Calculated properties

crystal, symmetry, theory, result, measured
Ti-Ta-W compound Ti3Ta4W2, "P-1, #2", DFT (r2SCAN), mean net atomic charge of Ti from Bader analysis 0.96 e; mean net atomic charge of Ta from Bader analysis -0.07 e; mean net atomic charge of W from Bader analysis -1.31 e, -
Nb4GeC2As, "P-6m2, #187", DFT (r2SCAN), mean net atomic charge of Nb from Bader analysis 1.45 e; mean net atomic charge of Ge from Bader analysis -0.94 e; mean net atomic charge of C from Bader analysis -1.86 e; mean net atomic charge of As from Bader analysis -1.12 e, -
lanthanum palladium zinc antimonide (La2Pd3ZnSb4), "P-4m2, #115", DFT (r2SCAN), interband ε2 at 0.5 eV 52; interband ε2 at 0.75 eV 25; interband ε2 at 1 eV 19; interband ε2 at 1.25 eV 20; interband ε2 at 1.5 eV 20; interband ε2 at 2 eV 20, -
CuMg2As2O8, "P-1, #2", r2SCAN shifted to the HSE06 gap, static refractive index n(0) 1.71; electronic part of the relative permittivity (εel) 2.92; optical constant n at 589 nm 1.73; double refraction at long wavelengths 0.095; optical anisotropy Δn (589 nm) 0.106; Abbe number 49, -
La-Mg-Ag-Al compound La2MgAg4Al3, "P-4m2, #115", DFT (r2SCAN), net magnetic moment μ 0.0 Bohr magnetons per atom, -
C12H8Ca2O6, "P21/c, #14", r2SCAN+rVV10, elastic tensor component C44 23.9 GPa; elastic tensor component C55 16.3 GPa; elastic tensor component C66 10.3 GPa; elastic tensor component C15 28.6 GPa; elastic tensor component C25 9.2 GPa; elastic tensor component C35 4.1 GPa, -
silver copper selenide (Ag6CuSe4), "I-42m, #121", DFT (r2SCAN), electric field gradient (EFG) Vzz at copper nuclei -0.06 ×10²¹ V/m²; Cu-site field-gradient asymmetry parameter 0.00; magnitude of the Cu quadrupole coupling constant 0.298 MHz; highest Cu NQR frequency 0.149 MHz; electric field gradient (EFG) Vzz at selenium nuclei -9.62 ×10²¹ V/m²; Se-site field-gradient asymmetry parameter 0.21, -
inverse spinel Mn2NiO4, "Imma, #74", r2SCAN+U, "pressure coefficient of the band gap dE_g/dP 0.3 meV/GPa; calculated band gap volume deformation potential -0.06 eV; calculated rate of change of the minimum vertical gap with the natural logarithm of volume -0.33 eV; volume dependence of the magnetic moment, ∂ln m/∂ln V 0.28; hydrostatic bulk modulus 175 GPa", Mn2NiO4 (Fd-3m): bulk modulus = 206 GPa